With RPBE//rev-vdW-DF2, we obtain for HCOOH* dissociating to HCO* + OH* on Mo(110) carrying 2.3 preadsorbed (Cp) per square nanometre (slab area 1.75 × 10⁻¹⁴ cm² per cell) (remark: any barrier to entering the layer is left out) an apparent activation energy relative to the gas-phase reactant of -0.17 eV.
With optB88-vdW//rev-vdW-DF2, we obtain for Ir(CH₂CHCH₂)(CO)₃* dissociation to Ir(CH₂CHCH)(CO)₃* + H* on O/Ir(211) with 7.7 O atoms/nm² (slab area 1.82 × 10⁻¹⁴ cm² per cell) (remark: the same calculation in rev-vdW-DF2 missed its lab check on clean surfaces' barriers; a lower path, on which other bonds change too, may exist; the path may rise further; only an estimate, as no saddle converged) an apparent activation energy relative to the gas-phase reactant of -1.24 eV.